Calculated properties

scalar-relativistic r2SCAN gives the Ne + Y system (two neutral atoms in free space) (lowest-energy spin-unrestricted solution found) an expectation value of S² at a separation of 1.8 Å of 0.83, an expectation value of S² at a separation of 2 Å of 0.89, an expectation value of S² at a separation of 2.2 Å of 1.20, an expectation value of S² at a separation of 2.4 Å of 1.21, an expectation value of S² at a separation of 2.6 Å of 1.21 and an expectation value of S² at a separation of 2.8 Å of 1.21. harmonic transition-state theory on rev-vdW-DF2 gives the CHCHCHCHC + O → CCHCHCHC + OH reaction with all species adsorbed on Ru(101̄5) (remark: this method missed its lab check on barriers) a log10 of the forward reaction rate per site in s⁻¹ at unit coverages and 200 °C of -2.0, a log10 of the forward reaction rate per site in s⁻¹ at unit coverages and 300 °C of 0.6, a log10 of the forward reaction rate per site in s⁻¹ at unit coverages and 400 °C of 2.4 and a base-10 logarithm of the per-site reverse rate constant in s⁻¹ at 300 °C and unit coverages of -2.3. rev-vdW-DF2 gives adsorbed SiCl₂N(CH₃)₂ on Si-terminated Mo₃Si(110) a shortest interfacial N–Si bond, adsorbate N to surface Si of 1.98 angstrom, a shortest interfacial Si–Mo bond, adsorbate Si to surface Mo of 2.48 angstrom, a nearest-neighbor distance from adsorbate Si to surface Si of 2.64 angstrom, a shortest interfacial Cl–Mo bond, adsorbate Cl to surface Mo of 2.72 angstrom, a maximum C-N bond length within the adsorbate of 1.49 angstrom and an intramolecular N–Si bond length of the adsorbed species of 1.91 angstrom. PBE0-D3(BJ)//ωB97X-D3(BJ) gives gaseous ZrI2⁻ (doublet, anion of: zirconium diiodide) (remark: a ground state's spin is unsure) a relative electronic energy of the quartet state (doublet = 0) of -0.10 eV. r2SCAN predicts that Au on Si's site at the Frank partial of interstitial type in Si (Fd-3m) (Burgers vector 1/3⟨111⟩, line along ⟨110⟩, fault plane (111), core structure: 5/7 ring, with every atom fourfold, one defect per 15.4 Å of line) (remark: this method missed its lab check) has an E_b to the dislocation (E_b > 0 attractive), E_F − E_VBM = 0.16 eV of 1.79 eV and an E_b to the dislocation (E_b > 0 attractive), E_F − E_VBM = 0.42 eV of 2.05 eV. HSE06-D3(BJ)//r2SCAN+rVV10 gives the reaction O-H* + SiMe2(NMe2)2 → O-SiMe2(NMe2)* + HNMe2 (SiMe2(NMe2)2 = bis(dimethylamino)dimethylsilane) on amorphous MoO₃ with 4.1 OH/nm² (model of the native oxide on Mo) (1.46 nm² surface unit cell) (remark: not checked against measurements; one patch of a glass that a learned potential made) an energy of the separated products relative to the separated reactants of -1.13 eV. HSE06 on r2SCAN geometries predicts that an O atom (bonded to 1 In and 3 Zn; 3.78 Å from the defect) at an O vacancy holding two H (charge +2; as one H on metal and a hydroxyl; the missing O was bonded to 4 In; nearest metals In at 1.9 Å, In at 2.2 Å, In at 2.3 Å, In at 2.3 Å and Zn at 3.5 Å) in amorphous indium zinc oxide with an atomic In:Zn ratio of 1:1 (remark: such values missed their lab check; a learned potential made the glass) has a ¹⁷O quadrupole coupling constant (C_Q) of 3.52 MHz. r2SCAN-D4//ωB97X-D3(BJ) gives the reaction CF₂BrCF₂Br(g) → CF₂BrCF₂(g) + Br(g) (parent molecule: 1,2-dibromotetrafluoroethane) (remark: not checked against measurements) a D_0 of 2.74 eV. PBEsol gives antimony incorporated on the aluminum sublattice (Sb_Al) in B2 NiAl (Pm3̄m) (remark: not checked against measurements) a hydrostatic strain-induced shift in formation energy at ΔV/V = -1.5% of 127 meV, a hydrostatic strain-induced shift in formation energy at ΔV/V = +1.5% of -122 meV, a formation energy relative to the unstrained crystal at -2% biaxial strain in the (001) plane of 122 meV, a formation energy relative to the unstrained crystal at +2% biaxial strain in the (001) plane of -113 meV, a ΔE^f (σ ∥ [100], ε = -1%) of 16 meV and a ΔE^f (σ ∥ [100], ε = +1%) of -18 meV. HSE06 on r2SCAN geometries gives an In atom (with a share of the trapped electrons; neighbours O at 2.11, 2.20, 2.27 and 2.41 Å; nearest metal In at 2.93 Å; 3.32 Å from the defect) at interstitial H (charge -1; as a hydroxyl; nearest metals Ga at 2.5 Å, In at 2.6 Å, Ga at 2.8 Å, In at 3.2 Å and In at 3.3 Å) in amorphous indium gallium oxide with an atomic In:Ga ratio of 1:1 (remark: such values missed their lab check, which had only other elements; a learned potential made the glass; metals trap two of the electrons, and in HSE06 such forms are almost never as stable as charge +1) a ¹¹⁵In quadrupole coupling C_Q (eQV_zz/h) of 319 MHz and an EFG asymmetry parameter η of 0.10. BEEF-vdW on rev-vdW-DF2 geometries gives an ordered monolayer of the thiol C8H18S (R-SH → RS* + ½ H2, R = octyl) on bare Ag(111) (4.63 molecules per nm², 1 per cell) (remark: not checked against measurements) a work function of the unfunctionalized surface of 4.64 eV. PBE0-D3(BJ) gives the gas-phase reaction Sn(OH)4 → Sn(OH)3 + OH a Sn-O internuclear distance to the outgoing ligand in the undissociated reactant of 1.945 angstrom, a summed Wiberg-Mayer bond order to the departing ligand of 0.75, a k_rel (relaxed force constant) of the bond undergoing dissociation of 346 N/m, a sum of Bader atomic charges over the leaving ligand in the reactant of -0.62 e and an electronic dissociation energy with fragments kept at their geometries in the reactant of 376 kJ mol⁻¹.